Crystal & System & Functional & Remark & Result \\
\hline
P-doped silica glass (PSG, atomic P/Si = 1/8, Si32P4O74 supercell) & reaction P=O + H2O → P(OH)-OH of one molecule with one P=O bond, at one 1.45 Å bond picked for a low transition state and for a low product, with the attacked P bonded to 4 O, and the double bond's O to 1 P, with the molecule beside it, before it reacts & r2SCAN+rVV10 & the glass is a bond-switching model & net charge on the attacked P by Bader partitioning 3.76 e; net charge of the double-bond O atom (Bader partitioning) -1.45 e; AIM charge on the oxygen atom from the reactant molecule -1.30 e; q_Bader(transferred H) 0.62 e \\
Si28B6P4O75 model of BPSG with three B and two P for every 14 Si & reaction P-O + NH3 → P-NH2 + H-O of one molecule with one P-O bond, at one 1.57 Å bond picked as typical, with the attacked P bonded to 4 O, and the leaving O to 1 P and 1 Si at an angle of 138° to the bond, before the molecule comes & r2SCAN+rVV10 & the glass is a bond-switching model & net charge on the attacked P by Bader partitioning 3.76 e; q_Bader(leaving O) -1.60 e \\